DFT results

BaLa2Se4 (space group I-42d), electrons; r²SCAN+SOC; maximum power factor per unit relaxation time (PF/τ) at room temperature: 17 ×10¹⁰ W/(m K² s); maximum power factor per unit relaxation time (PF/τ) at 600 K: 35 ×10¹⁰ W/(m K² s); maximum power factor per unit relaxation time (PF/τ) at 900 K: 43 ×10¹⁰ W/(m K² s)
Ag₃(PF₆)F₂ (space group C222), negative charge carriers (e⁻); r²SCAN+SOC; 600 K Seebeck coefficient when doped to 1e+18 carriers per cubic centimeter: -556 μV/K; 600 K Seebeck coefficient when doped to 1e+19 carriers per cubic centimeter: -359 μV/K; 600 K Seebeck coefficient when doped to 1e+20 carriers per cubic centimeter: -174 μV/K; 600 K Seebeck coefficient when doped to 1e+21 carriers per cubic centimeter: -44 μV/K
Ga₄TiO₈ (space group C2/m); r2SCAN meta-GGA (remark: without LO-TO splitting); highest phonon wavenumber at q = 0 (without LO–TO splitting): 805 1/cm
Ca₂IrAl₃ (space group P6₃/mmc); PBEsol+SOC; ω_p (E ∥ a): 3.1 eV; c-axis plasma frequency: 2.8 eV
Na3Ca3GaP4 (space group P63mc); r2SCAN meta-GGA; maximum longitudinal piezoelectric modulus e: 0.62 C/m²; largest longitudinal piezoelectric modulus d: 8.9 pC/N; maximum shear piezoelectric coefficient d: 10.7 pC/N; hydrostatic charge coefficient d_h (absolute value): 0.2 pC/N; largest longitudinal piezoelectric voltage constant: 59.9 mV m/N; maximum k_t²: 2.9 %
Mg₃BiSb (space group P3m1); r2SCAN meta-GGA (remark: signs depend on the cell's orientation); second-order NLO tensor element d31: -7.48 pm/V; second-order NLO tensor element d22: -4.76 pm/V; second-order NLO tensor element d33: 2.34 pm/V
MnPSe₄ (space group C2/m), 600 K; r²SCAN+rVV10; median v_g of heat-carrying phonons along the direction of lowest κ: 1.3 km s⁻¹; median lifetime of the phonons responsible for heat conduction along the hardest heat-flow direction: 28 ps
ErAgPb (space group P6̄2m); r2SCAN meta-GGA (remark: without LO-TO splitting); highest phonon wavenumber at q = 0 (without LO–TO splitting): 138 1/cm